Computed values

MgAg2Cd (space group Fm-3m), (110) surface by PBE => surface energy σ 0.8 J/m^2
LaCu2B2C(110) surface (space group I4/mmm) by r2SCAN => surface energy σ 1.2 J/m^2
YAuTe (yttrium gold telluride) (space group F-43m), (331) facet by r2SCAN+rVV10 => surface energy σ 0.6 J/m^2
KZnSb (potassium zinc antimonide) (space group P63/mmc), (11-21) facet by r2SCAN+rVV10 => surface energy σ 0.6 J/m^2
La2ThTe3 (lanthanum thorium telluride) (space group I4/mmm), (110) facet by r2SCAN+rVV10 => surface energy σ 0.6 J/m^2
ordered Rb0.5Na0.5AlSn0.5Si0.5(001) surface (space group P4/nmm) by r2SCAN => surface energy σ 0.1 J/m^2
La2As (lanthanum arsenide) (space group I4/mmm), (001) facet by PBE => surface energy σ 0.6 J/m^2
NiSbS (space group P213), (210) surface, no spin by r2SCAN+rVV10 => surface energy σ 0.9 J/m^2
rhombohedral LaOF(0001) surface by r2SCAN+rVV10 => surface energy σ 0.1 J/m^2
LiBaSrPt (space group F-43m), (331) surface by r2SCAN (remark: perhaps lowered by a distortion) => surface energy σ 0.2 J/m^2
fcc La(100) surface by PBE => surface energy σ 0.7 J/m^2
D022 HfGa3(112) surface (space group I4/mmm) by r2SCAN => surface energy σ 1.4 J/m^2
SrLa2Rh3Si3 (strontium lanthanum rhodium silicide) (space group Pmmn), (001) facet by r2SCAN+rVV10 => surface energy σ 0.5 J/m^2
C15 LaRh2 (space group Fd-3m), (111) surface, another cut by PBE => surface energy σ 1.5 J/m^2
BiSCl (space group P21/m), (10-1) surface by r2SCAN+rVV10 => surface energy σ 0.2 J/m^2
TaReO6 (tantalum rhenium oxide) (space group Cm), (10-1) facet by r2SCAN+rVV10 (remark: perhaps lowered by a distortion) => surface energy σ 1.0 J/m^2
Sr2PdAs2 (strontium palladium arsenide) (space group Immm), (211) facet by r2SCAN => surface energy σ 0.7 J/m^2
ZrSi2-type LuGe2(111) surface by r2SCAN => surface energy σ 0.9 J/m^2
Heusler Ru2TaGa(331) surface by r2SCAN => surface energy σ 3.0 J/m^2
Li2BaLaGe3 (space group Cmcm), (021) surface by PBE (remark: perhaps lowered by a distortion) => surface energy σ 0.7 J/m^2
BaAc3 intermetallic (space group Pm-3m), (111) facet by PBE => surface energy σ 0.5 J/m^2
PdCu2 (space group P-3m1), (0001) surface by PBE => surface energy σ 1.4 J/m^2
Na3TaCl2F6(113) surface (space group P21) by r2SCAN+rVV10 => surface energy σ 0.3 J/m^2
CsSrY2Te4 (cesium strontium yttrium telluride) (space group R-3m), (0001) facet by PBE => surface energy σ 0.3 J/m^2